loss of one H atom from adsorbed CNH to the Al/Rh-terminated RhAl(110) surface, leaving CN* and H* | RPBE//rev-vdW-DF2 | E<sub>a</sub> from the adsorbed reactant: 1.11 eV
the reaction TaF3* → TaF2* + F* on Si-terminated TaSi2(10-12) | r2SCAN+rVV10//rev-vdW-DF2 (remark: the same calculation in rev-vdW-DF2 missed its lab check) | E<sub>a</sub> from the adsorbed reactant: 0.58 eV | energy of the activated complex relative to the reactant in the gas phase: -2.86 eV
reaction CH<sub>2</sub>CH* → CH<sub>2</sub>* + CH* on Al-terminated γ-TiAl(110) | rev-vdW-DF2 (remark: this method missed its lab check) | E<sub>a</sub> from the adsorbed reactant: 0.87 eV
elementary step Si(CH<sub>3</sub>)<sub>2</sub>(OH)* + * → Si(CH<sub>3</sub>)<sub>2</sub>* + OH* on W(110) | rev-vdW-DF2 (remark: this method missed its lab check) | E<sub>a</sub> from the adsorbed reactant: 0.64 eV
surface reaction CH<sub>2</sub>CH(CH<sub>2</sub>)O_ads → CH<sub>2</sub>CHCH<sub>2</sub>_ads + O_ads on single-crystal Ir(111) | RPBE//rev-vdW-DF2 | E<sub>a</sub> from the adsorbed reactant: 1.23 eV
elementary step Ru(C<sub>2</sub>H<sub>5</sub>)(CO)<sub>2</sub>* + * → Ru(CO)<sub>2</sub>* + C<sub>2</sub>H<sub>5</sub>* on Ru(0001) | RPBE//rev-vdW-DF2 | E<sub>a</sub> from the adsorbed reactant: 0.99 eV
the reaction MoCp(CO)2(NO)* → MoCp(CO)(NO)* + CO* on Mo(110) precovered with 11.4 H per nm², 1.75 nm² cell | r2SCAN+rVV10//rev-vdW-DF2 (remark: the same calculation in rev-vdW-DF2 missed its lab check on clean surfaces' barriers; an adsorbed state may be short-lived; the barrier may be too high, as the path starts above the reactants' lowest state) | E<sub>a</sub> from the adsorbed reactant: 1.23 eV
transfer of one hydrogen atom from adsorbed CH<sub>3</sub>CHCH<sub>2</sub> to the Mo/N-terminated β-Mo<sub>2</sub>N(001) surface to leave adsorbed CH<sub>3</sub>CCH<sub>2</sub> | rev-vdW-DF2 (remark: this method missed its lab check) | E<sub>a</sub> from the adsorbed reactant: 0.45 eV | energy of the activated complex relative to the reactant in the gas phase: -1.07 eV
COOH* → CO<sub>2</sub>* + H* on the Al-terminated Al<sub>3</sub>Ta(110) surface | r2SCAN+rVV10//rev-vdW-DF2 (remark: the same calculation in rev-vdW-DF2 missed its lab check; further bonds break past the saddle) | E<sub>a</sub> from the adsorbed reactant: 0.96 eV
reaction Al(hfac)(CH3)2* → Al(CH3)2* + hfac* on Rh(111), hfac: hexafluoroacetylacetonate | rev-vdW-DF2 (remark: this method missed its lab check; a bond is so stretched that an adsorbate may be little more than its pieces; DFT didn't follow the whole path) | E<sub>a</sub> from the adsorbed reactant: 1.05 eV
loss of one H atom from adsorbed CH<sub>3</sub>CH<sub>2</sub>CH<sub>2</sub>CH<sub>2</sub> to the Al/Sc-terminated Al<sub>3</sub>Sc(111) surface, leaving CH<sub>3</sub>CH<sub>2</sub>CH<sub>2</sub>CH* and H* | RPBE//rev-vdW-DF2 | E<sub>a</sub> from the adsorbed reactant: 1.03 eV
reaction N(CH3)2* → CH3NCH2* + H* on Si-terminated tetragonal MoSi2(112) precovered with 1.6 N(CH3)2 per nm², 1.24 nm² of surface per periodic cell | rev-vdW-DF2 (remark: this method missed its lab check on clean surfaces' barriers) | E<sub>a</sub> from the adsorbed reactant: 1.16 eV | reverse E<sub>a</sub> relative to isolated adsorbed products: 0.83 eV | transition-state energy relative to that on the clean surface, both referenced to the gas phase: 0.15 eV
decomposition of adsorbed CH<sub>3</sub>C(N)NCH(CH)CH<sub>2</sub> to adsorbed CH<sub>3</sub>C(N)N and adsorbed CH<sub>2</sub>CHCH on Al/Co-terminated CoAl(110) | rev-vdW-DF2 (remark: this method missed its lab check) | E<sub>a</sub> from the adsorbed reactant: 0.64 eV
AlH(CH<sub>3</sub>)(a) → Al(CH<sub>3</sub>)(a) + H(a) on the Al-terminated (001) face of θ-CuAl<sub>2</sub> | optB88-vdW//rev-vdW-DF2 (remark: the same calculation in rev-vdW-DF2 missed its lab check; the surface itself rearranges) | E<sub>a</sub> from the adsorbed reactant: 0.48 eV
TiSi(210) surface reaction SiHCl<sub>3</sub>* → SiHCl<sub>2</sub>* + Cl* (Si-terminated slab, cell edges b < c < a) | RPBE//rev-vdW-DF2 (remark: the barrier may be too low, as DFT didn't follow the whole path) | E<sub>a</sub> from the adsorbed reactant: 0.20 eV | energy of the activated complex relative to the reactant in the gas phase: -0.01 eV
SiH<sub>3</sub>OC(CH<sub>3</sub>)(CHC(CH<sub>3</sub>)(O))* → SiH<sub>2</sub>OC(CH<sub>3</sub>)(CHC(CH<sub>3</sub>)(O))* + H* on the Si-terminated PtSi(011) surface (b < a < c) | rev-vdW-DF2 (remark: this method missed its lab check; a lower, chelated state may have been missed) | E<sub>a</sub> from the adsorbed reactant: 0.41 eV
surface reaction SiH<sub>3</sub>SiH<sub>2</sub>SiH<sub>2</sub>(a) → SiH<sub>3</sub>SiH<sub>2</sub>(a) + SiH<sub>2</sub>(a) over Ni-terminated Ni<sub>2</sub>Si(100) (δ phase, axes b < a < c) | r2SCAN+rVV10//rev-vdW-DF2 (remark: the same calculation in rev-vdW-DF2 missed its lab check; an adsorbate has partly split; only an estimate, as no saddle converged) | E<sub>a</sub> from the adsorbed reactant: 0.60 eV
reaction AlCpCl* → Al(Cp)* + Cl* on Al-terminated RuAl(100) | RPBE//rev-vdW-DF2 | E<sub>a</sub> from the adsorbed reactant: 0.19 eV
cyclo[CH(SiCl<sub>2</sub>)CHCHCHCH]* → Cp(ads) + SiCl<sub>2</sub>* on the Si-terminated (10-12) surface of NbSi<sub>2</sub> | rev-vdW-DF2 (remark: this method missed its lab check) | E<sub>a</sub> from the adsorbed reactant: 0.74 eV
cleavage of iodine from surface-bound SiF<sub>3</sub>I, with SiF<sub>3</sub> and I both staying adsorbed, on C54-TiSi<sub>2</sub>(111) terminated by silicon | r2SCAN+rVV10//rev-vdW-DF2 (remark: the same calculation in rev-vdW-DF2 missed its lab check) | E<sub>a</sub> from the adsorbed reactant: 0.33 eV | energy of the activated complex relative to the reactant in the gas phase: -0.01 eV
surface reaction IrH(PF<sub>3</sub>)* → Ir(PF<sub>3</sub>)* + H* on the Si-terminated IrSi(011) surface (axes b < a < c) | RPBE//rev-vdW-DF2 | E<sub>a</sub> from the adsorbed reactant: 0.81 eV
reaction Ti(N(CH3)2)2Cl* → Ti(N(CH3)2)Cl* + N(CH3)2* on Al-terminated Al3Ti(110) | optB88-vdW//rev-vdW-DF2 (remark: the same calculation in rev-vdW-DF2 missed its lab check) | E<sub>a</sub> from the adsorbed reactant: 0.84 eV